DFT results

- clean (110) surface of molybdenum in comparison with amorphous Ta2O5 bearing 4.7 OH per square nanometer, initial uptake of tetrakis(dimethylamido)molybdenum with no inhibitor, partial pressure of the precursor: 10 Pa: transition-state theory on r²SCAN+rVV10 (no better than guessing on published processes) (remark: this method missed its lab check on sticking probabilities; first steps on ideal surfaces, not a film's selectivity; one patch of a glass that a learned potential made; the slab has a lower form; this approach missed its lab check on selectivity; uptake on Mo(110) may be too high) log10 uptake rate on Mo(110) minus log10 uptake rate on Ta2O5 at 150 °C 0.0, log10 uptake rate on Mo(110) minus log10 uptake rate on Ta2O5 at 250 °C 0.1, log10 uptake rate on Mo(110) minus log10 uptake rate on Ta2O5 at 350 °C 0.6